Simulation summary

Crystal  System  Method  Remark  Result
the aqueous reaction Si(NH2)2(NHSiH3)2 + H2O → NH3 + Si(OH)(NH2)(NHSiH3)2  undissociated molecules at 1 mol/L in pure water, no explicit solvent  r2SCAN-D4/SMD//B3LYP-D4  checked against only a few measurements  free energy of reaction ΔG$_{r}$ (T = 25 °C) -51.9 kJ mol⁻¹
the aqueous reaction H3PO4 + Ti(OH)3(OSi(OH)3) → Si(OH)3(OP(O)(OH)2) + Ti(OH)4  undissociated molecules at 1 mol/L in pure water, no explicit solvent  ωB97M-V/C-PCM//B3LYP-D4  checked against only a few measurements  free energy of reaction ΔG$_{r}$ (T = 25 °C) 8.1 kJ mol⁻¹
aqueous reaction H3PO4 + Sc(OH)2(NHSc(OH)2(H2O))(H2O) → Sc(OH)2(OP(O)(OH)2)(H2O) + Sc(OH)2(NH2)(H2O)  pure water as a continuum only, non-dissociated solutes at 1 mol/L  ωB97M-V/C-PCM//B3LYP-D4  checked against only a few measurements  free energy of reaction ΔG$_{r}$ (T = 25 °C) -97.1 kJ mol⁻¹
the aqueous reaction H2O2 + GeF(OH)3 → HF + Ge(OH)3(OOH)  undissociated molecules at 1 mol/L in pure water, no explicit solvent  r2SCAN-D4/SMD//B3LYP-D4  checked against only a few measurements; the continuum hydrates HF too weakly  free energy of reaction ΔG$_{r}$ (T = 25 °C) 42.0 kJ mol⁻¹
aqueous-phase reaction of H$_{3}$PO$_{4}$ with Si(OH)(OSiH$_{3}$)$_{3}$ to form Si(OH)(OSiH$_{3}$)$_{2}$(OP(O)(OH)$_{2}$) and SiH$_{3}$(OH)  pure water as a continuum only, non-dissociated solutes at 1 mol/L  r2SCAN-D4/SMD//B3LYP-D4  checked against only a few measurements  free energy of reaction ΔG$_{r}$ (T = 25 °C) 9.6 kJ mol⁻¹
the aqueous reaction H2O + Si(OH)3(OSi(OH)2(NHSiH3)) → SiH3(NH2) + Si(OH)3(OSi(OH)3)  undissociated molecules at 1 mol/L in pure water, no explicit solvent  PBE0-D3(BJ)/SMD//B3LYP-D4  checked against only a few measurements  free energy of reaction ΔG$_{r}$ (T = 25 °C) -29.1 kJ mol⁻¹
the aqueous reaction H2O + Si(OH)2(GeH3)2 → Si(OH)3(GeH3) + GeH4  undissociated molecules at 1 mol/L in pure water, no explicit solvent  r2SCAN-D4/SMD//B3LYP-D4  checked against only a few measurements  free energy of reaction ΔG$_{r}$ (T = 25 °C) -108.8 kJ mol⁻¹
the aqueous reaction HCl + Si(OH)(OSiH3)3 → SiH3(OH) + SiCl(OH)(OSiH3)2  undissociated molecules at 1 mol/L in pure water, no explicit solvent  r2SCAN-D4/SMD//B3LYP-D4  checked against only a few measurements  free energy of reaction ΔG$_{r}$ (T = 25 °C) 16.4 kJ mol⁻¹
reaction of Si(OH)$_{3}$(OHf(OH)$_{3}$) with H$_{2}$O in water to yield Si(OH)$_{4}$ and Hf(OH)$_{4}$  pure water as a continuum only, non-dissociated solutes at 1 mol/L  LC-ωPBE-D3(BJ)/SMD//B3LYP-D4  checked against only a few measurements  free energy of reaction ΔG$_{r}$ (T = 25 °C) 17.0 kJ mol⁻¹
aqueous reaction H15FSi10 (SMILES F[Si]12[SiH2][SiH]3[SiH2][SiH]([SiH2][SiH]([SiH2]3)[SiH2]1)[SiH2]2) + H2O2 → H15FOSi10 (SMILES F[Si]12O[SiH2][SiH]3[SiH2][SiH]([SiH2][SiH]([SiH2]3)[SiH2]1)[SiH2]2) + H2O  pure water as a continuum only, non-dissociated solutes at 1 mol/L  ωB97M-V/C-PCM//B3LYP-D4  checked against only a few measurements  free energy of reaction ΔG$_{r}$ (T = 25 °C) -501.8 kJ mol⁻¹
reaction of Mo(O)$_{2}$(OH)(OMo(O)$_{2}$(OH)) with NH$_{3}$ in water to yield Mo(O)$_{2}$(OH)(NH$_{2}$) and Mo(O)$_{2}$(OH)$_{2}$  pure water as a continuum only, non-dissociated solutes at 1 mol/L  LC-ωPBE-D3(BJ)/SMD//B3LYP-D4  checked against only a few measurements  free energy of reaction ΔG$_{r}$ (T = 25 °C) 3.3 kJ mol⁻¹
the aqueous reaction H3PO4 + Si(OH)3(OB(OH)2) → Si(OH)3(OP(O)(OH)2) + B(OH)3  undissociated molecules at 1 mol/L in pure water, no explicit solvent  PBE0-D3(BJ)/SMD//B3LYP-D4  checked against only a few measurements  free energy of reaction ΔG$_{r}$ (T = 25 °C) -4.5 kJ mol⁻¹
the aqueous reaction HBr + Ta(O)(OH)2(OTa(O)(OH)2) → Ta(O)Br(OH)2 + Ta(O)(OH)3  undissociated molecules at 1 mol/L in pure water, no explicit solvent  ωB97M-V/SMD//B3LYP-D4  checked against only a few measurements  free energy of reaction ΔG$_{r}$ (T = 25 °C) -7.9 kJ mol⁻¹; electronic reaction energy -5.0 kJ mol⁻¹
the aqueous reaction HF + GeH(GeH3)2(SiH3) → GeF(GeH3)2(SiH3) + H2  undissociated molecules at 1 mol/L in pure water, no explicit solvent  r2SCAN-D4/SMD//B3LYP-D4  checked against only a few measurements; the continuum hydrates HF too weakly  free energy of reaction ΔG$_{r}$ (T = 25 °C) -26.2 kJ mol⁻¹
reaction of Hf(OH)$_{3}$(OHf(OH)$_{3}$) with NH$_{3}$ in water to yield Hf(OH)$_{3}$(NH$_{2}$) and Hf(OH)$_{4}$  pure water as a continuum only, non-dissociated solutes at 1 mol/L  DLPNO-CCSD(T)/CBS//B3LYP-D4 plus ωB97M-V/SMD solvation  checked against only a few measurements  free energy of reaction ΔG$_{r}$ (T = 25 °C) 77.0 kJ mol⁻¹
aqueous reaction with reactants H$_{2}$O and Si(OH)(GeH$_{3}$)(SiH$_{3}$)$_{2}$ and products Si(OH)$_{2}$(GeH$_{3}$)(SiH$_{3}$) and SiH$_{4}$  pure water as a continuum only, non-dissociated solutes at 1 mol/L  PBE0-D3(BJ)/SMD//B3LYP-D4  checked against only a few measurements  free energy of reaction ΔG$_{r}$ (T = 25 °C) -78.7 kJ mol⁻¹